Q: What does r²SCAN+SOC give for LaPt<sub>4</sub>CuGa<sub>2</sub> (11-20) in R-3m (film thickness 4.2 Å) (remark: doubtful)?
A: The near-Fermi-level density of states (DOS, window half-width ≈ 0.2 eV) is 0.503 states/eV per atom.

Task: estimate the HSE06 result for FeIr5In4 in P4/mmm.
Answer: near-Fermi-level density of states (DOS, window half-width ≈ 0.2 eV) 0.279 states/eV per atom, degree of spin polarisation around E<sub>F</sub> -15.38 % and maximum spin magnetic moment on a single atom 3.671 μ_B

Q: What does r2SCAN give for LaPtGe<sub>3</sub> (100) in I4mm (film thickness 4.5 Å)?
A: The near-Fermi-level density of states (DOS, window half-width ≈ 0.2 eV) is 0.431 states/eV per atom.

Task: estimate the HSE06 result for a (100)-oriented slab of SrMnSi (approximately 10 Å thick, indexed in the unit cell of the ordered structure).
Answer: near-Fermi-level density of states (DOS, window half-width ≈ 0.2 eV) 0.323 states/eV per atom, degree of spin polarisation around E<sub>F</sub> -2.02 % and maximum spin magnetic moment on a single atom 3.522 μ_B

Q: What does PBEsol+SOC give for a (001)-oriented slab of Sc<sub>3</sub>Se (with a thickness of about 8 Å)?
A: The near-Fermi-level density of states (DOS, window half-width ≈ 0.2 eV) is 1.249 states/eV per atom.

Task: estimate the PBEsol result for Ge1 Mn2 Si1 Y1 in No. 107.
Answer: near-Fermi-level density of states (DOS, window half-width ≈ 0.2 eV) 0.566 states/eV per atom, degree of spin polarisation around E<sub>F</sub> -17.06 % and maximum spin magnetic moment on a single atom 1.859 μ_B

Q: What does r2SCAN give for the (010) surface of Ti2Pt3 in Cmcm (4.7 Å film)?
A: The near-Fermi-level density of states (DOS, window half-width ≈ 0.2 eV) is 0.811 states/eV per atom.

Task: estimate the BEEF-vdW result for CuGeAsSe in R3m.
Answer: near-Fermi-level density of states (DOS, window half-width ≈ 0.2 eV) 0.155 states/eV per atom and avg. Fermi velocity v<sub>F</sub> 4.038 10⁵ m/s

Q: What does LDA give for AgCu<sub>2</sub> in P-3m1?
A: The near-Fermi-level density of states (DOS, window half-width ≈ 0.2 eV) is 0.274 states/eV per atom and the avg. Fermi velocity v<sub>F</sub> is 11.64 10⁵ m/s.

Q: What does HSE12 give for Ag<sub>5</sub>Cu<sub>4</sub> (100) in Fmm2 (film thickness 7.8 Å) (remark: doubtful)?
A: The near-Fermi-level density of states (DOS, window half-width ≈ 0.2 eV) is 0.251 states/eV per atom.

Q: What does LDA give for Ti2STe3 in Pm?
A: The near-Fermi-level density of states (DOS, window half-width ≈ 0.2 eV) is 0.423 states/eV per atom.

Task: estimate the optB88-vdW result for Nb<sub>3</sub>SiN (110) in Cmcm (film thickness 9.4 Å).
Answer: near-Fermi-level density of states (DOS, window half-width ≈ 0.2 eV) 0.654 states/eV per atom

Q: What does TM give for Pt<sub>8</sub>PdAl<sub>2</sub> (100) in C2/m (film thickness 13.3 Å)?
A: The near-Fermi-level density of states (DOS, window half-width ≈ 0.2 eV) is 0.750 states/eV per atom.

Task: estimate the r2SCAN result for a (110) film of NbVMn2 (about 10 Å thick).
Answer: near-Fermi-level density of states (DOS, window half-width ≈ 0.2 eV) 0.743 states/eV per atom

Q: What does r2SCAN give for TaPt (001) in Pmma (film thickness 9.9 Å)?
A: The near-Fermi-level density of states (DOS, window half-width ≈ 0.2 eV) is 0.816 states/eV per atom.

Q: What does PBEsol give for TaMo<sub>6</sub> (100) in I4/mmm (film thickness 6.3 Å) (remark: doubtful: the cells may differ in a second way, such as a distortion that only some of them made, so their differences needn't come from the stated change)?
A: The near-Fermi-level density of states (DOS, window half-width ≈ 0.2 eV) is 1.043 states/eV per atom.

Task: estimate the PBEsol result for Ca<sub>2</sub>MnBiO<sub>6</sub> (010) in C2/m (film thickness 11.1 Å) (remark: not the ground state).
Answer: near-Fermi-level density of states (DOS, window half-width ≈ 0.2 eV) 0.301 states/eV per atom, degree of spin polarisation around E<sub>F</sub> 77.97 % and maximum spin magnetic moment on a single atom 2.240 μ_B

Task: estimate the v2-sregTM result for AuAl in Pnma.
Answer: near-Fermi-level density of states (DOS, window half-width ≈ 0.2 eV) 0.233 states/eV per atom

Q: What does r2SCAN give for Ta3Nb2Au in P4/mmm?
A: The near-Fermi-level density of states (DOS, window half-width ≈ 0.2 eV) is 0.881 states/eV per atom.

Q: What does r2SCAN give for V<sub>2</sub>ZnN (11-20) in R-3m (film thickness 5.7 Å)?
A: The near-Fermi-level density of states (DOS, window half-width ≈ 0.2 eV) is 0.766 states/eV per atom.

Q: What does r2SCAN give for a (10-10)-oriented slab of Sc<sub>3</sub>Ga (roughly 11 Å in thickness, outermost Sc sites occupied by Fe)?
A: The near-Fermi-level density of states (DOS, window half-width ≈ 0.2 eV) is 0.772 states/eV per atom, the degree of spin polarisation around E<sub>F</sub> is -4.21 % and the maximum spin magnetic moment on a single atom is 3.004 μ_B.

Q: What does HSE06 give for the (11-20) surface of Ba2RhNi in R3m (8.5 Å film)?
A: The near-Fermi-level density of states (DOS, window half-width ≈ 0.2 eV) is 0.370 states/eV per atom, the degree of spin polarisation around E<sub>F</sub> is -0.85 % and the maximum spin magnetic moment on a single atom is 0.990 μ_B.

Q: What does HSE06 give for a (110)-oriented slab of PtZnIn (with a thickness of about 11 Å) (remark: doubtful)?
A: The near-Fermi-level density of states (DOS, window half-width ≈ 0.2 eV) is 0.369 states/eV per atom.

Q: What does PBEsol give for FeCo<sub>2</sub>Pt<sub>5</sub>Ni<sub>2</sub> (110) in P2/m (film thickness 6.9 Å)?
A: The near-Fermi-level density of states (DOS, window half-width ≈ 0.2 eV) is 1.321 states/eV per atom, the degree of spin polarisation around E<sub>F</sub> is -54.56 % and the maximum spin magnetic moment on a single atom is 3.107 μ_B.

Task: estimate the LDA result for the (010) surface of Ni3CuSn3 in Cm (4.0 Å film).
Answer: near-Fermi-level density of states (DOS, window half-width ≈ 0.2 eV) 0.945 states/eV per atom

Q: What does LDA give for SrNiGe2 in Cmcm?
A: The near-Fermi-level density of states (DOS, window half-width ≈ 0.2 eV) is 0.519 states/eV per atom.

Q: What does HISS give for LiO<sub>3</sub> (010) in Imm2 (film thickness 12.4 Å)?
A: The near-Fermi-level density of states (DOS, window half-width ≈ 0.2 eV) is 0.135 states/eV per atom.

Task: estimate the r2SCAN result for a (311)-oriented slab of IrSn<sub>2</sub> (roughly 8 Å in thickness, outermost Sn sites occupied by Ga).
Answer: near-Fermi-level density of states (DOS, window half-width ≈ 0.2 eV) 0.533 states/eV per atom

Q: What does optPBE-vdW give for a (100)-oriented slab of PdAu<sub>4</sub>Ag<sub>3</sub> (t<sub>film</sub> ≈ 10 Å, surface ∥ parent {110}_tet, Cd replacing the outermost Ag) (remark: doubtful)?
A: The near-Fermi-level density of states (DOS, window half-width ≈ 0.2 eV) is 0.285 states/eV per atom.

Q: What does PBEsol give for Ni<sub>2</sub>AgCuIn<sub>8</sub> (110) in P422 (film thickness 4.6 Å) (remark: doubtful)?
A: The near-Fermi-level density of states (DOS, window half-width ≈ 0.2 eV) is 0.631 states/eV per atom.

Q: What does r2SCAN give for TaVB<sub>4</sub> (11-20) in P6/mmm (film thickness 4.6 Å)?
A: The near-Fermi-level density of states (DOS, window half-width ≈ 0.2 eV) is 0.406 states/eV per atom.

Q: What does LDA give for LaIr<sub>2</sub>Ge<sub>2</sub> (100) in P4/nmm (film thickness 6.4 Å)?
A: The near-Fermi-level density of states (DOS, window half-width ≈ 0.2 eV) is 0.541 states/eV per atom.